r2SCAN meta-GGA gives barium orthovanadate (R-3m, #166) a static ε_r of 19.4. Experiment gives Ba3V2O8 (R-3m) a static permittivity of 13 (ceramic, at microwave frequency).